cubic Ba₂BiInO₆ in Fm-3m; r²SCAN; mass per unit volume: 7.61 g/cc; energy relative to competing phases: -29 meV atom⁻¹; atomization energy per atom: 4.72 eV/atom
tetragonal ordered In₀.₂Ga₀.₆Al₀.₂ in I4mm; r²SCAN; mass per unit volume: 5.75 g/cc; energy relative to competing phases: 74 meV atom⁻¹; atomization energy per atom: 2.83 eV/atom; N(EF): 0.37 per eV per atom
rhombohedral HgNiF₆ in R-3m; r²SCAN+U; mass per unit volume: 6.71 g/cc
KCN2H in Cm; r²SCAN; mass per unit volume: 1.61 g/cc; energy relative to competing phases: 43 meV atom⁻¹; atomization energy per atom: 4.43 eV/atom
tetragonal Cs₂PdF₅ in P4/mmm; r²SCAN; mass per unit volume: 4.41 g/cc; energy relative to competing phases: 5 meV atom⁻¹; atomization energy per atom: 3.60 eV/atom; N(EF): 0.07 per eV per atom
cubic Au₄Cd₉ in I-43m, no spin; r²SCAN; mass per unit volume: 11.56 g/cc; atomization energy per atom: 1.91 eV/atom; N(EF): 0.202 per eV per atom
orthorhombic lead hafnate in Ima2; r²SCAN; mass per unit volume: 10.24 g/cc; energy relative to competing phases: 19 meV atom⁻¹; atomization energy per atom: 6.30 eV/atom
tetragonal Ca₂AgAl₇ in P4mm; GGA-PBEsol; mass per unit volume: 3.09 g/cc; N(EF): 0.23 per eV per atom
tetragonal NaScSn in P4/nmm; r²SCAN; mass per unit volume: 3.38 g/cc; energy relative to competing phases: 130 meV atom⁻¹; atomization energy per atom: 3.17 eV/atom
arsenopyrite-type RuSbTe in P2₁/c; r²SCAN+rVV10; mass per unit volume: 8.80 g/cc; atomization energy per atom: 4.37 eV/atom [experimental value: density 8.87 g/cm³ (arsenopyrite type, 298 K, X-ray density)]
hexagonal YAgCd in P-62m; GGA-PBEsol; mass per unit volume: 7.72 g/cc; N(EF): 0.73 per eV per atom
hexagonal CsNb₃Sn₅ in P6/mmm; r²SCAN; mass per unit volume: 5.98 g/cc; energy relative to competing phases: 124 meV atom⁻¹; atomization energy per atom: 4.13 eV/atom; N(EF): 0.59 per eV per atom